First-principles data

PBEsol predicts that GaIn<sub>2</sub>P<sub>3</sub> (space group I-4m2) (biaxially strained by -1.5% in the (001) plane) has an energy difference ΔE with respect to the unstrained lattice of 3.548 meV per atom and an average in-plane stress (σ<sub>xx</sub> + σ<sub>yy</sub>)/2 (tensile > 0) of -1.598 GPa.
PBEsol predicts that GaBNP (space group Pmc2<sub>1</sub>) (-1.2% [100] uniaxial strain) has an energy difference ΔE with respect to the unstrained lattice of 1.634 meV per atom and a uniaxial stress (tension positive) of -3.472 GPa.
CHGNet 0.3.0 (machine-learned potential) gives CoMn<sub>2</sub>Ge (space group F-43m) (-1.5% [001] uniaxial strain) an energy difference ΔE with respect to the unstrained lattice of 0.219 meV per atom and a uniaxial stress (tension positive) of -0.467 GPa.
r2SCAN predicts that CdSiBi<sub>2</sub> (space group I-42d) (-2% [100] uniaxial strain) has an energy difference ΔE with respect to the unstrained lattice of 1.430 meV per atom and a uniaxial stress (tension positive) of -0.664 GPa.
r2SCAN predicts that cadmium hafnate (CdHfO<sub>3</sub>) (space group R-3) (biaxially strained by +1.6% in the (10-10) plane) has an energy difference ΔE with respect to the unstrained lattice of 4.403 meV per atom and an average in-plane stress (σ<sub>xx</sub> + σ<sub>yy</sub>)/2 (tensile > 0) of 3.298 GPa.
r2SCAN gives Al<sub>2</sub>GeSe (space group I-42d) (biaxially strained by +3% in the (001) plane) an energy difference ΔE with respect to the unstrained lattice of 12.49 meV per atom and an average in-plane stress (σ<sub>xx</sub> + σ<sub>yy</sub>)/2 (tensile > 0) of 2.713 GPa.
PET-OMat-S (machine-learned potential) predicts that AuCuTlRbI<sub>4</sub> (space group C2) (+0.5% [100] uniaxial strain) has an energy difference ΔE with respect to the unstrained lattice of 0.042 meV per atom and a uniaxial stress (tension positive) of 0.058 GPa.
optPBE-vdW gives Ba<sub>4</sub>Ge<sub>3</sub>O<sub>10</sub> (space group I4/mmm) (-1.5% [110] uniaxial strain) an energy difference ΔE with respect to the unstrained lattice of 2.390 meV per atom and a uniaxial stress (tension positive) of -3.546 GPa.
r2SCAN+SOC gives InAsS (space group P21/m) (+2.4% uniaxial strain along [100], other dimensions held) an energy difference ΔE with respect to the unstrained lattice of 0.348 meV per atom and a uniaxial stress (tension positive) of 0.403 GPa.
MACE-MPA-0 (machine-learned potential) gives TaB (space group Cmcm) (+1.5% shear strain between [100] and [010]) an energy difference ΔE with respect to the unstrained lattice of 2.031 meV per atom and a shear stress of 3.828 GPa.
PET-MAD-S 1.6 (machine-learned potential) predicts that HgK<sub>2</sub>SiSe<sub>4</sub> (space group I-42m) (+1.2% [001] uniaxial strain) has an energy difference ΔE with respect to the unstrained lattice of 0.855 meV per atom and a uniaxial stress (tension positive) of 0.838 GPa.
HSE06 predicts that Fe<sub>2</sub>CaSi<sub>2</sub> (space group I4/mmm) (ε = +2% along [100], all other strain components zero) (remark: doubtful) has an energy difference ΔE with respect to the unstrained lattice of 2.454 meV per atom and a uniaxial stress (tension positive) of 2.248 GPa.
r2SCAN gives Sr<sub>3</sub>SSe<sub>2</sub> (space group P-3m1) (+0.5% [1-100] uniaxial strain) an energy difference ΔE with respect to the unstrained lattice of 0.160 meV per atom and a uniaxial stress (tension positive) of 0.346 GPa.
r2SCAN+rVV10 predicts that TiSnO<sub>3</sub> (space group P2<sub>1</sub>/m) (+2.4% biaxial strain in (010), no Poisson relaxation) has an energy difference ΔE with respect to the unstrained lattice of 4.504 meV per atom and an average in-plane stress (σ<sub>xx</sub> + σ<sub>yy</sub>)/2 (tensile > 0) of 1.968 GPa.
r2SCAN+SOC gives Zn<sub>2</sub>Rh<sub>3</sub>Sb (space group P-3m1) (+3% [11-20] uniaxial strain) (remark: doubtful) an energy difference ΔE with respect to the unstrained lattice of 6.682 meV per atom.
MEAM (force field) predicts that zinc-blende aluminium nitride (shear strain of +1.12% between the [110] and [001] directions) has an energy difference ΔE with respect to the unstrained lattice of 0.400 meV per atom and a shear stress of 1.100 GPa.
SevenNet-0 (machine-learned potential) gives CuPt-ordered AlGaAs<sub>2</sub> (biaxially strained by +1.5% in the (0001) plane) an energy difference ΔE with respect to the unstrained lattice of 4.056 meV per atom and an average in-plane stress (σ<sub>xx</sub> + σ<sub>yy</sub>)/2 (tensile > 0) of 1.783 GPa.
r2SCAN gives Mg4SeTe3 (space group I-42m) (-0.8% biaxial strain in the (001) plane) an energy difference ΔE with respect to the unstrained lattice of 0.519 meV per atom and an average in-plane stress (σ<sub>xx</sub> + σ<sub>yy</sub>)/2 (tensile > 0) of -0.330 GPa.
EAM (force field) gives TiAg3 (space group P63/mmc) (+1% biaxial strain in the (0001) plane) an energy difference ΔE with respect to the unstrained lattice of 1.992 meV per atom and an average in-plane stress (σ<sub>xx</sub> + σ<sub>yy</sub>)/2 (tensile > 0) of 1.774 GPa.
GFN1-xTB (tight binding) predicts that BN (space group Fmm2) (+6.75% shear strain between [001] and [100]) has an energy difference ΔE with respect to the unstrained lattice of 39.45 meV per atom and a shear stress of 20.16 GPa.
PBEsol gives LiNbO3-type zinc metagermanate (space group R3c) (shear strain of +1.8% between the [1-100] and [11-20] directions) an energy difference ΔE with respect to the unstrained lattice of 1.091 meV per atom and a shear stress of 2.032 GPa.
r2SCAN predicts that ScGaAlN3 (space group Imm2) (-1.5% uniaxial strain along [010]) has an energy difference ΔE with respect to the unstrained lattice of 2.008 meV per atom and a uniaxial stress (tension positive) of -4.298 GPa.
PBEsol gives LaCuS2 (space group P3m1) (+1.5% shear strain between [0001] and [1-100]) an energy difference ΔE with respect to the unstrained lattice of 0.326 meV per atom and a shear stress of 0.323 GPa.
rigid-ion Morse (force field) predicts that tetragonal zirconium(IV) oxide (shear strain of +3% between the [100] and [001] directions) (remark: doubtful) has an energy difference ΔE with respect to the unstrained lattice of 3.438 meV per atom and a shear stress of 3.327 GPa.
PBEsol gives BiSbGeO5 (space group Cm) (+2.4% uniaxial strain along [001], other dimensions held) an energy difference ΔE with respect to the unstrained lattice of 2.813 meV per atom and a uniaxial stress (tension positive) of 2.551 GPa.
PBEsol predicts that Li2Tl2STe3 (space group C2) (-0.5% biaxial strain in the (001) plane) has an energy difference ΔE with respect to the unstrained lattice of 0.182 meV per atom and an average in-plane stress (σ<sub>xx</sub> + σ<sub>yy</sub>)/2 (tensile > 0) of -0.192 GPa.
LDA gives plumbous oxide (PbO) (space group I4/m) (shear strain of +3.6% between the [100] and [001] directions) an energy difference ΔE with respect to the unstrained lattice of 0.532 meV per atom and a shear stress of 0.228 GPa.
LAK gives TiMnRhGe (space group F-43m) (-0.8% biaxial strain in the (001) plane) an energy difference ΔE with respect to the unstrained lattice of 2.184 meV per atom and an average in-plane stress (σ<sub>xx</sub> + σ<sub>yy</sub>)/2 (tensile > 0) of -3.093 GPa.
PET-MAD-S 1.6 (machine-learned potential) gives Sr2CdSb2 (space group Cmc21) (-1% uniaxial strain along [001]) an energy difference ΔE with respect to the unstrained lattice of 0.271 meV per atom and a uniaxial stress (tension positive) of -0.254 GPa.
optPBE-vdW gives NbHfZrN<sub>3</sub> (space group P3m1) (biaxially strained by -2.25% in the (0001) plane) (remark: doubtful) an energy difference ΔE with respect to the unstrained lattice of 16.73 meV per atom.
optB88-vdW predicts that Zn<sub>2</sub>CaP<sub>2</sub> (space group P-3m1) (+1.5% [11-20] uniaxial strain) has an energy difference ΔE with respect to the unstrained lattice of 1.812 meV per atom and a uniaxial stress (tension positive) of 1.847 GPa.
LDA gives GaInS<sub>2</sub> (space group R3m) (ε = +1% along [0001], all other strain components zero) an energy difference ΔE with respect to the unstrained lattice of 0.272 meV per atom and a uniaxial stress (tension positive) of 0.354 GPa.